formula & symmetry & system & functional & calculated energy gap [eV] & measured \\
\hline
Zr & Fm-3m & (110) surface, 7.9 Å film & HSE06 & 0.00 & bulk Zr (hexagonal, P63/mmc): band gap 0 eV (a metal, no gap) \\
K$_{2}$HgSeTe(010) surface & P2$_{1}$/m & 9.1 Å film & HSE06 & 2.64 & - \\
SbSeCl & R-3m & sheet, 3 layers & HSE06+D3 & 1.53 & - \\
Mo2RhNi & Pmmm & (110) surface, 6.6 Å film & PBEsol & 0.00 & - \\